Computed values

1. BaMnRhP2 (P4/nmm, tetragonal): r2SCAN meta-GGA formation enthalpy -1.1 eV atom⁻¹
2. Cr3RhN (Pm-3m, cubic): r2SCAN meta-GGA density 7.48 g/cm³, E_coh 4.47 eV atom⁻¹, electronic density of states at the Fermi level N(EF) 0.736 per eV per atom
3. ScCoSi2 (Pnma, orthorhombic): DFT (PBE) magnetization M 0.0 μB per atom
4. (P4N4Br8)(Br2)2 (P-1, triclinic): r²SCAN+D4 density 3.35 g/cm³, ΔE vs. competing phases 50 meV atom⁻¹
5. Sc3MgFe2Si4 (Cm, monoclinic): r2SCAN meta-GGA magnetization M 0.0 μB per atom
6. Rb2CdF4 (I4/mmm, tetragonal): r²SCAN+rVV10 density 4.50 g/cm³, ΔE vs. competing phases 1 meV atom⁻¹, E_coh 3.73 eV atom⁻¹
7. Na2(OH)2·3H2O (Cmm2, orthorhombic): r²SCAN+rVV10 magnetization M 0.0 μB per atom
8. Sr3WO6 (P2_1/c, monoclinic): r2SCAN meta-GGA cell volume per atom 15 A^3/atom
9. NaCaYF6 (P3): r2SCAN meta-GGA ε∞ (r2SCAN) 2.28
10. RbPbBr3 (R-3, rhombohedral): r2SCAN meta-GGA cell volume per atom 42 A^3/atom
11. ZrTa7WS (P4/nmm, tetragonal), no spin: DFT (PBE) formation enthalpy -0.3 eV atom⁻¹
12. HgMo3Te3 (P6_3/m, hexagonal): r2SCAN meta-GGA calculated energy gap 0.0 eV
13. InCl (R3, rhombohedral): r2SCAN meta-GGA ε∞ (r2SCAN) 6.43
14. BaMgCdP2 (P3m1, trigonal): HSE06 hybrid DFT calculated energy gap 1.7 eV
15. Na5Mn6Sb4P2 (I4/mmm, tetragonal): DFT (PBE) magnetization M 0.0 μB per atom
16. La4RhCl5 (Immm): r²SCAN+rVV10 cell volume per atom 28 A^3/atom